Simulation summary

We ran LDA on Ge-site Ni (NiGe) in chalcopyrite magnesium germanium phosphide (1 of 8 replaced) (remark: doubtful: it includes the strain energy of another functional's geometry) and found that its substitution energy is 1.59 eV. We ran rMS-RPBEl on a neutral Pt vacancy in NbPtCu4 (F-43m) (24-atom cell, from the pure elements) (remark: doubtful: it includes the strain energy of another functional's geometry) and found that its formation energy is 3.66 eV. We ran WC on the (110) facet of Ti2TaIr (P4/mmm) (8.7 Å thick layer) and found that its density of states within about 0.2 eV of the Fermi level is 0.969 states/eV per atom. We ran r2SCAN on the (100) facet of CoAgAl (I4mm) (8.7 Å thick layer) and found that its surface energy is 1.33 J/m2. When a neutral Nb vacancy defect (VNb) (next to 3 C and 3 N) in HfNbCN (P3m1) (32-atom simulation cell, with respect to the elemental phases) is calculated with r2SCAN, the formation energy is 4.32 eV. When the (001) surface of Nb2O2F3 (C2/c) (5.4 Å film) is calculated with PBEsol+DMFT, the largest lasting moment of a d shell in the paramagnet is 0.807 μB and the largest instantaneous moment of a d shell is 1.495 μB. When P substituting for Sb in USb (Pm-3m) (1 in 16) is calculated with PBEsol, the substitution energy is -0.66 eV. When a two-dimensional structure of NiNb2S4Se2 (C2/m) (2 layers thick) is calculated with HSE06+D3(BJ), the density of states within about 0.2 eV of the Fermi level is 0.141 states/eV per atom. We ran PBEsol on K2AgAuZrS4 (C222) (remark: doubtful) and found that its hole mass (harmonic mean over directions) is 0.765 m_e. When In5NP2As2 (Cm) is calculated with HISS, the calculated smallest direct gap is 0.466 eV. We ran MACE-MPA-0 (machine-learned potential) on neutral O at an interstitial site (O_i) in Ca2Ag (I4/mcm) (24-site supercell, μ_Ag at the Ag-rich limit) and found that its formation energy is -5.24 eV. We ran SevenNet-0+D3(BJ) (machine-learned potential) on AgIBr2 (C2/m) (remark: doubtful: it relaxed to a cell whose proportions differ from the given one's by over 8%; without LO-TO splitting) and found that its highest zone-center phonon frequency is 170 cm-1. We ran PBEsol on the (110) facet of CrCo5Al4 (P4/mmm) (8.0 Å thick layer) and found that its net magnetic moment is 0.16 μB/atom. When the (010) facet of Ti2WMoC4 (C2/m) (4.6 Å thick layer) is calculated with r2SCAN, the surface energy is 3.26 J/m2. We ran rVV10 on a two-dimensional structure of Pb2CdO2I2 (C2/m) (2 layers thick) and found that its mean electron effective mass is 0.40 m_e. When the (010) facet of HfNbNiSi2 (C2/m) (7.6 Å thick layer) is calculated with PBEsol, the density of states within about 0.2 eV of the Fermi level is 0.663 states/eV per atom. When Ba4LiCu2AgAs4 (Cm) is calculated with HSE06, the calculated band gap is 0.65 eV. When a neutral In vacancy (site 3 of 3) in InAlP2 (Pmm2) (24-atom cell) is calculated with DD-RSH-CAM (remark: doubtful: the moment doesn't fit the electron count, so bands are partly filled on this k-mesh), the calculated widest gap near the Fermi level is 1.294 eV, the calculated gap between filled and empty levels is 0.000 eV, the net spin moment of the cell is 0.750 μB and the largest spin moment on one atom is 0.085 μB. Measurements on Al0.5In0.5P (alloy, F-43m) find a smallest direct gap of 2.61 eV (film, 6e+17 carriers per cm³, p-type cladding layer in laser structure, photoreflectance). We ran HSE06 on the (10-10) facet of GaAl2C (P63/mmc) (7.9 Å thick layer) and found that its density of states within about 0.2 eV of the Fermi level is 0.071 states/eV per atom. When the (110) surface of TiRh5Ga4 (P4/mmm) (8.3 Å film) is calculated with MACE-MPA-0 (machine-learned potential), the surface energy is 1.23 J/m2. When NbCr6Ge6 (P6/mmm) is calculated with r2SCAN, the volume is 13.5 Å³/atom. We ran PBEsol on I substituting for S (site 2 of 3) in K3HWOS4 (Pmn21) (1 in 16) and found that its net spin moment of the cell is 1 μB. When Ge3SiO8 (P2/m) is calculated with r2SCAN, the lattice constant a is 4.351 Å, the lattice constant b is 2.821 Å, the lattice constant c is 8.720 Å, the density is 5.804 g/cm³, the mean distance to the nearest neighbour is 1.833 Å and the β of the conventional cell is 90.36 °. When the (100) facet of SnSi3 (Pmmn) (H-capped slab of thickness 8.1 Å) is calculated with HISS+SOC, the ionization energy is 5.30 eV.